DFT results

formula  case  method  remark  ¹⁷O C_Q [MHz]
low-density a-InGaZnO4 (ρ = 5.24 g/cm³)  O atom (bonded to 3 In and 1 Zn at 2.01 to 2.23 Å), defect-free, quenched sample 4  r²SCAN with semicore states  such values missed their lab check; a learned potential made the glass  3.12